{"compound": "gallium arsenide", "system": "substitutional antimony impurity at the gallium site, 12.5% Sb substitution", "method": "LDA", "total spin moment per cell [Bohr magnetons]": 0.000, "max. atomic spin moment m_s [Bohr magnetons]": 0.000}